Task: estimate the LC-ωPBE-D3(BJ)/SMD//B3LYP-D4 result for Si–Ge scission in SiGe by F⁻(aq) with NH4⁺(aq) (cluster model: SiH2(OH)-GeH3) (3 further explicit waters, etchant at 1 mol/L, its parts already together, associative path) (remark: this method missed its lab check; ωB97M-V's barriers for Ge and SiGe are far above those from measured etch rates).
Answer: Gibbs free energy barrier at 25 °C (largest rise from the reactants or any preceding minimum) 60.7 kJ/mol and log10(k_Eyring/s⁻¹) per bond at 25 °C with 1 mol/L pre-associated etchant 2.2

Task: estimate the ωB97M-V/SMD//B3LYP-D4 result for the wet chemical oxidation of the Al-Sb bond in AlSb (cluster model Al(OH)2(H2O)-SbH2) by aqueous H2O2 (3 further explicit waters, etchant at 1 mol/L, an alternative to the lowest path found, multistep oxidation) (remark: this method missed its lab check; the metal has fewer neighbors than in many solids, so may react far more easily than its film; the metal may hold too few waters; ωB97M-V's barriers on metals are below measured ones).
Answer: Gibbs free energy barrier at 25 °C (largest rise from the reactants or any preceding minimum) 52.0 kJ/mol

Q: What does r2SCAN-D4/SMD//B3LYP-D4 give for hydrolysis of the Ti–O bond in the TiO2 cluster model Ti(OH)3-OTi(OH)3 by H2O in aqueous solution (4 further explicit waters, in pure water, hydrolysis) (remark: this method missed its lab check; the metal has fewer neighbors than in many solids, so may react far more easily than its film; the metal may hold too few waters; ωB97M-V's barriers on metals are below measured ones; forms with a further bridge, which can be much lower, were left out)?
A: The Gibbs free energy barrier at 25 °C (largest rise from the reactants or any preceding minimum) is 47.5 kJ/mol and the log10(k_Eyring/s⁻¹) per bond at 25 °C in pure water is 4.5.

Task: estimate the ωB97M-V/SMD//B3LYP-D4 result for the cleavage of the Hf–O bond by H3PO4 in water for the HfF3-OHf(OH)3 cluster model of HfO2 (3 further explicit waters, etchant at 1 mol/L, an alternative to the lowest path found, a path on which the metal first binds the new group) (remark: this method missed its lab check; the metal has fewer neighbors than in many solids, so may react far more easily than its film; the metal may hold too few waters; ωB97M-V's barriers on metals are below measured ones; forms with a further bridge, which can be much lower, were left out).
Answer: Gibbs free energy barrier at 25 °C (largest rise from the reactants or any preceding minimum) 57.6 kJ/mol

Q: What does ωB97M-V/SMD//B3LYP-D4 give for the aqueous oxidation of the Si-Si bond of Si(OH)3-SiH2BH3⁻ (a cluster model of boron-doped silicon) by peracetic acid (3 further explicit waters, etchant at 1 mol/L, an alternative to the lowest path found, one-step oxidation) (remark: this method missed its lab check)?
A: The Gibbs free energy barrier at 25 °C (largest rise from the reactants or any preceding minimum) is 95.4 kJ/mol.

Task: estimate the r2SCAN-D4/SMD//B3LYP-D4 result for H3O⁺-mediated Ge–O bond hydrolysis in Ge(OGeH3)2(OH)–OGeH3 (GeO2 cluster model) in aqueous solution (3 further explicit waters, etchant at 1 mol/L, associative path) (remark: this method missed its lab check; probably too high, as the hydronium must stay beside the bond).
Answer: Gibbs free energy barrier at 25 °C (largest rise from the reactants or any preceding minimum) 39.3 kJ/mol and log10(k_Eyring/s⁻¹) per bond at 25 °C with 1 mol/L etchant 5.9

Task: estimate the r2SCAN-D4/SMD//B3LYP-D4 result for SiH3-OH(aq) hydrolysis via Si–O scission (3 further explicit waters, in pure water, associative path) (remark: this method missed its lab check).
Answer: Gibbs free energy barrier at 25 °C (largest rise from the reactants or any preceding minimum) 79.4 kJ/mol and log10(k_Eyring/s⁻¹) per bond at 25 °C in pure water -1.1

Task: estimate the LC-ωPBE-D3(BJ)/SMD//B3LYP-D4 result for the aqueous cleavage of the Si-N bond of SiF3-NHSi(NH2)3 (a cluster model of silicon nitride) by OH⁻ (3 further explicit waters, etchant at 1 mol/L, associative path) (remark: this method missed its lab check; ωB97M-V's Si-N barriers are far below those from measured etch rates).
Answer: Gibbs free energy barrier at 25 °C (largest rise from the reactants or any preceding minimum) 57.7 kJ/mol and log10(k_Eyring/s⁻¹) per bond at 25 °C with 1 mol/L etchant 2.7

Task: estimate the LC-ωPBE-D3(BJ)/SMD//B3LYP-D4 result for Si–N bond cleavage in Si(CH3)(NH2)2-NHSiH3 (a cluster model of SiCN) by H2F3⁻ in aqueous solution (3 further explicit waters, etchant at 1 mol/L, associative path) (remark: this method missed its lab check; probably overstates the barrier, as another protonated group would leave first; ωB97M-V's Si-N barriers are far below those from measured etch rates).
Answer: Gibbs free energy barrier at 25 °C (largest rise from the reactants or any preceding minimum) 39.4 kJ/mol and log10(k_Eyring/s⁻¹) per bond at 25 °C with 1 mol/L etchant 5.9

Task: estimate the r2SCAN-D4/SMD//B3LYP-D4 result for the ring-opening reaction between aqueous H2F3⁻ and the strained-SiO2 model compound Si(OH)2O(SiH2O) via Si–O scission at Si(OH)2-O (3 further explicit waters, etchant at 1 mol/L, associative path) (remark: this method missed its lab check).
Answer: Gibbs free energy barrier at 25 °C (largest rise from the reactants or any preceding minimum) 18.3 kJ/mol and log10(k_Eyring/s⁻¹) per bond at 25 °C with 1 mol/L etchant 9.6

Task: estimate the ωB97M-V/C-PCM//B3LYP-D4 result for hydrolysis of the Si–Si bond in the SiGe cluster model Si(OH)3-Si(GeH3)3 in aqueous solution (3 further explicit waters, in pure water, an alternative to the lowest path found, associative path) (remark: this method missed its lab check).
Answer: Gibbs free energy barrier at 25 °C (largest rise from the reactants or any preceding minimum) 89.6 kJ/mol

Task: estimate the ωB97M-V/C-PCM//B3LYP-D4 result for the aqueous oxidation of the Si-H bond of Si(OSiH3)2(SiH3)-H (a cluster model of silicon's native oxide) by H2O2 with HCl (3 further explicit waters, etchant at 1 mol/L, its parts already together, one-step oxidation) (remark: this method missed its lab check).
Answer: Gibbs free energy barrier at 25 °C (largest rise from the reactants or any preceding minimum) 132.8 kJ/mol and log10(k_Eyring/s⁻¹) per bond at 25 °C with 1 mol/L pre-associated etchant -10.5

Task: estimate the ωB97M-V/SMD//B3LYP-D4 result for aqueous Ge–Ge hydrolysis of the germanium model cluster GeH2(GeH3)–GeH3 (1 further explicit water, in pure water, direct path with no adduct) (remark: this method missed its lab check; a lower path may exist; ωB97M-V's barriers for Ge and SiGe are far above those from measured etch rates).
Answer: Gibbs free energy barrier at 25 °C (largest rise from the reactants or any preceding minimum) 191.4 kJ/mol and log10(k_Eyring/s⁻¹) per bond at 25 °C in pure water -20.7

Q: What does ωB97M-V/C-PCM//B3LYP-D4 give for the aqueous cleavage of the Si-As bond of SiH2(OH)-AsH2 (a cluster model of arsenic-doped silicon) by F⁻ with NH4⁺ (3 further explicit waters, etchant at 1 mol/L, its parts already together, associative path) (remark: this method missed its lab check)?
A: The Gibbs free energy barrier at 25 °C (largest rise from the reactants or any preceding minimum) is 38.4 kJ/mol and the log10(k_Eyring/s⁻¹) per bond at 25 °C with 1 mol/L pre-associated etchant is 6.1.

Task: estimate the ωB97M-V/C-PCM//B3LYP-D4 result for the oxidation of the Si-Si bond in the silicon cluster model SiH(SiH3)2-SiH3 by H2O2 in aqueous solution (no further explicit waters, etchant at 1 mol/L, one-step oxidation) (remark: this method missed its lab check).
Answer: Gibbs free energy barrier at 25 °C (largest rise from the reactants or any preceding minimum) 169.1 kJ/mol and log10(k_Eyring/s⁻¹) per bond at 25 °C with 1 mol/L etchant -16.8

Task: estimate the PBE0-D3(BJ)/SMD//B3LYP-D4 result for the cleavage of the Si–O bond by H3PO4 in water for the Si(OSiH3)(OH)2-OSiH3 cluster model of SiO2 (6 further explicit waters, etchant at 1 mol/L, an alternative to the lowest path found, associative path) (remark: this method missed its lab check).
Answer: Gibbs free energy barrier at 25 °C (largest rise from the reactants or any preceding minimum) 69.1 kJ/mol

Task: estimate the LC-ωPBE-D3(BJ)/SMD//B3LYP-D4 result for the aqueous cleavage of the Si-Sb bond of SiH2(OH)-SbH2 (a cluster model of antimony-doped silicon) by water (helped by NH3) (3 further explicit waters, etchant at 1 mol/L, an alternative to the lowest path found, direct path with no adduct) (remark: this method missed its lab check).
Answer: Gibbs free energy barrier at 25 °C (largest rise from the reactants or any preceding minimum) 62.5 kJ/mol

Task: estimate the ωB97M-V/C-PCM//B3LYP-D4 result for the aqueous cleavage of the Si-N bond of Si(OPO(OH)2)(OH)2-NHSiH3 (a cluster model of nitride in phosphoric acid) by OH⁻ with N(CH3)4⁺ (3 further explicit waters, etchant at 1 mol/L, its parts already together, associative path) (remark: this method missed its lab check; ωB97M-V's Si-N barriers are far below those from measured etch rates).
Answer: Gibbs free energy barrier at 25 °C (largest rise from the reactants or any preceding minimum) 79.6 kJ/mol and log10(k_Eyring/s⁻¹) per bond at 25 °C with 1 mol/L pre-associated etchant -1.1

Q: What does r2SCAN-D4/SMD//B3LYP-D4 give for the aqueous cleavage of the Ge-O bond of Ge(OH)-OGeOH (a cluster model of GeO) by HCl (3 further explicit waters, etchant at 1 mol/L, its parts already together, an alternative to the lowest path found, associative path) (remark: this method missed its lab check; rough, as a constrained structure stands in for a saddle)?
A: The Gibbs free energy barrier at 25 °C (largest rise from the reactants or any preceding minimum) is 28.7 kJ/mol.

Q: What does r2SCAN-D4/SMD//B3LYP-D4 give for the aqueous oxidation of the In-Sb bond of InCl2(H2O)-SbH2 (a cluster model of InSb) by Br2 (3 further explicit waters, etchant at 1 mol/L, an alternative to the lowest path found, one-step oxidation) (remark: this method missed its lab check; the metal has fewer neighbors than in many solids, so may react far more easily than its film; the metal may hold too few waters; ωB97M-V's barriers on metals are below measured ones)?
A: The Gibbs free energy barrier at 25 °C (largest rise from the reactants or any preceding minimum) is 12.9 kJ/mol.

Task: estimate the r2SCAN-D4/SMD//B3LYP-D4 result for the cleavage of the Si–N bond of the silicon nitride cluster model SiF3-NHSiH3 by HF in aqueous solution (6 further explicit waters, etchant at 1 mol/L, associative path) (remark: this method missed its lab check; ωB97M-V's Si-N barriers are far below those from measured etch rates).
Answer: Gibbs free energy barrier at 25 °C (largest rise from the reactants or any preceding minimum) 32.7 kJ/mol and log10(k_Eyring/s⁻¹) per bond at 25 °C with 1 mol/L etchant 7.1

Task: estimate the PBE0-D3(BJ)/SMD//B3LYP-D4 result for HO2⁻ cleavage of the Si-O bond in Si(CH3)2(OH)-OSi(OH)3, a cluster model of low-k organosilicate glass, in aqueous solution with the O-O bond of HO2⁻ retained (3 further explicit waters, etchant at 1 mol/L, associative path) (remark: this method missed its lab check).
Answer: Gibbs free energy barrier at 25 °C (largest rise from the reactants or any preceding minimum) 73.3 kJ/mol and log10(k_Eyring/s⁻¹) per bond at 25 °C with 1 mol/L etchant 0.0

Task: estimate the LC-ωPBE-D3(BJ)/SMD//B3LYP-D4 result for Si–Si bond breaking by HF attack on SiF3-SiH2F in water (cluster model for Si) (3 further explicit waters, etchant at 1 mol/L, an alternative to the lowest path found, associative path) (remark: this method missed its lab check).
Answer: Gibbs free energy barrier at 25 °C (largest rise from the reactants or any preceding minimum) 121.1 kJ/mol

Task: estimate the DLPNO-CCSD(T)/CBS//B3LYP-D4 plus ωB97M-V/SMD solvation result for cleavage of the Si-N bond of SiF2-NH in ring SiF2NH(SiH2NH), a cluster model of silicon nitride, by HF plus H3O⁺ in water (3 further explicit waters, etchant at 1 mol/L, its parts already together, an alternative to the lowest path found, associative path) (remark: this method missed its lab check; a structure keeps a stray imaginary mode; ωB97M-V's Si-N barriers are far below those from measured etch rates).
Answer: Gibbs free energy barrier at 25 °C (largest rise from the reactants or any preceding minimum) 33.2 kJ/mol